Calculated properties

[DFT (r2SCAN)] Zr2TaNbN4 (No. 25), (001) plane strained biaxially by +1%: volume = 11.5 Å³/atom
[PET-OMAD-S (machine-learned potential)] MgLi (No. 221), cell parameters taken from MgAg: longitudinal speed of sound in a polycrystal = 6.675 km/s, transverse speed of sound in a polycrystal = 3.767 km/s, elastic Debye temperature = 479.1 K
[DFT-PBE] SrSnO3 (Imma), +1.5% biaxial strain in the (001) plane: longest distance from Sn to its first shell of neighbours = 2.110 Å, strain normal to the (001) plane = -0.983 %
[SCAN] Pt6Ge2Si (P-6): density of states within about 0.2 eV of the Fermi level = 0.183 states/eV per atom